crystal & system & functional & remark & size of the quadrupole coupling C_Q of ¹⁷O (mean over 29 sites) [MHz] & size of the quadrupole coupling C_Q of ¹⁷O (lowest of 29 sites) [MHz] & size of the quadrupole coupling C_Q of ¹⁷O (highest of 29 sites) [MHz] & scatter (1σ) of the size of the quadrupole coupling C_Q of ¹⁷O (over 29 sites) [MHz] & size of the quadrupole coupling C_Q of ¹⁷O (mean over the 3 sites where it's bonded to 2 Ga and 1 Zn) [MHz] & size of the quadrupole coupling C_Q of ¹⁷O (mean over the 3 sites where it's bonded to 1 Ga and 2 Zn) [MHz] \\
\hline
amorphous InGaZnO$_{4}$ generated with a cooling rate of 3 K/ps & O atom (of those within 4 Å) whose 1s level changes most at an O vacancy holding one H (charge -1; with two electrons trapped on metals) & LAK on r²SCAN geometries & such values missed their lab check; a learned potential made the glass; some sites may ionize in a larger cell; some sites include a lasting rearrangement of the glass; most sites are probably less stable than at charge +1 & 3.74 & 1.58 & 5.86 & 1.23 & 3.81 & 4.93 \\